interstitial N2 in a-InGaZnO with In:Ga:Zn = 1:4:1 (vs. gas-phase N2, Fermi level set to the CB edge, site by a void, relaxed structure for q = 0: N2 molecule, zero metal coordination on each N) was studied in HISS (remark: a learned potential made the glass; not checked against measurements; without dispersion; one site in one model), where its charged-state formation energy (q = 0) equals 1.90 eV.